At the r2SCAN on r2SCAN+rVV10 geometries level, a C atom (in C6O6W; bonded to O and W; C-O 1.15 Å, C-W 2.02 Å) of reacted W(CO)6 (turned into C6H2NO6W (with NH2 from the slab, on Hf)) on aminated m-HfO2(001) with 3.8 bridging NH2/nm² and 3.8 bridging OH/nm² (adsorbed at a surface density of 0.95 × 10¹⁴ per cm²) (remark: the surface is metastable, as it has a lower form; other products may be lower) shows a Bader charge on C in the ground state of 0.82 e, a final-state Bader charge of C, including the core-hole charge of 0.26 e and a core-hole-induced increase in the adsorbate's Bader electron count (overestimates CT) of 0.16.

At the r2SCAN on r2SCAN+rVV10 geometries level, a C atom (in a molecule with no bond to the surface; bonded to 2 H, N and C) of intact adsorbed (3-aminopropyl)triethoxysilane on hydroxylated alpha-phase Al2O3 (0001) with 15.3 × 10¹⁴ bridging OH groups per cm² (adsorbed at a surface density of 0.73 × 10¹⁴ per cm²) shows a Bader charge on C in the ground state of 0.40 e, a final-state Bader charge of C, including the core-hole charge of -0.73 e and a core-hole-induced increase in the adsorbate's Bader electron count (overestimates CT) of 0.08.

According to r2SCAN on r2SCAN+rVV10 geometries, a C atom (in a molecule with no bond to the surface; bonded to H, C and 2 Co) of intact adsorbed dicobalt hexacarbonyl tert-butylacetylene on α-cristobalite SiO2(101) with 4.9 single silanols per nm² (coverage 0.61 per nm²) has a Bader charge on C in the ground state of -0.24 e, a final-state Bader charge of C, including the core-hole charge of -1.24 e and a core-hole-induced increase in the adsorbate's Bader electron count (overestimates CT) of 0.04.